DFT results

gaseous RuBr2⁻, quartet, anion of: ruthenium dibromide | ωB97X-D3(BJ) | Hirshfeld charge q(Ru) -0.06 e | charge on each bromine atom by Hirshfeld partitioning -0.47 e | Hirshfeld spin population on the Ru atom 2.75 | Hirshfeld atomic spin population of each Br 0.13
amorphous Ga-Zn mixed oxide with a molar Ga-to-Zn ratio of 2:1, O atom (bonded to 2 Ga at 1.82 to 1.83 Å), pristine structure from quench run 2 | HSE06 on r2SCAN geometries (remark: such values missed their lab check; a learned potential made the glass) | ¹⁷O quadrupole coupling constant (C_Q) 5.71 MHz
dried a-SiO₂ with strained, exposed Si sites and 1.4 free OH/nm², MoCl5 adsorbed on a full inhibitor layer of aniline (bound by aniline → C6H6N* + H*; 1.4 per nm²), supercell area of 1.45 nm² | transition-state theory on rev-vdW-DF2//r2SCAN+rVV10 (remark: not checked against measurements; one patch of a glass that a learned potential made; the slab has a lower form; with estimated vibrations) | molecular desorption activation energy from the local Arrhenius slope at 400 °C 0.89 eV | base-10 logarithm of the rate constant for desorption of the intact molecule in s⁻¹ at 250 °C 9.3 | base-10 logarithm of the rate constant for desorption of the intact molecule in s⁻¹ at 400 °C 11.2 | base-10 logarithm of the rate constant for desorption of the intact molecule in s⁻¹ at 550 °C 12.4
rutile (titanium dioxide), interstitial Ar atom (Arᵢ) | DFT (r2SCAN) (remark: the guest may have taken a host atom's site) | shortest Ar–Ti separation, defect charge +2 2.40 angstrom
an isolated pair of neutral Nb and Tc atoms, lowest electronic state found | scalar-relativistic r2SCAN | E(next) − E(lowest) for the electron configurations found at R = 0.7 Å 0.03 eV | E(next) − E(lowest) for the electron configurations found at R = 0.8 Å 0.44 eV | E(next) − E(lowest) for the electron configurations found at R = 0.9 Å 0.87 eV | E(next) − E(lowest) for the electron configurations found at R = 1 Å 0.85 eV | E(next) − E(lowest) for the electron configurations found at R = 1.1 Å 0.72 eV | E(next) − E(lowest) for the electron configurations found at R = 1.2 Å 0.62 eV
free-standing β-Ga₂O₃ (001) slab (C2/m phase) with 6 cation layers, indexed on a 12.2 × 3.0 × 5.8 Å cell, 2×1 cell, with 2 × (O replaced by 2 F) on each face per 37 Å² cell | r2SCAN+rVV10 (remark: not checked against measurements; the k-mesh can miss a band edge) | bulk-referenced electron affinity (average of the two surfaces) 7.32 eV
amorphous indium gallium zinc oxide with an atomic ratio of In:Ga:Zn = 1:3:2, O atom (bonded to 2 In and 1 Ga at 1.88 to 2.18 Å), pristine structure from quench run 3 | r2SCAN with semicore states (remark: such values missed their lab check; a learned potential made the glass) | ¹⁷O quadrupole coupling constant (C_Q) 4.67 MHz
cubic boron arsenide (F4̄3m), Ta substitutional on B (Ta_{B}) | DD-RSH-CAM | shortest Ta–B separation, defect charge -1 2.12 angstrom | off-centre displacement of the Ta atom at charge -1 2.03 angstrom | shortest Ta–B separation, defect charge -2 2.11 angstrom | off-centre displacement of the Ta atom at charge -2 2.07 angstrom